[SevenNet-l3i5 (machine-learned potential)] Ti2N2Se (No. 194): lowest zone-center optical phonon frequency (negative if imaginary) = 57.26 cm-1
[rev-vdW-DF2] RbLiSe (P4/nmm), +1.2% uniaxial strain along [100]: lowest zone-center optical phonon frequency (negative if imaginary) = 65.86 cm-1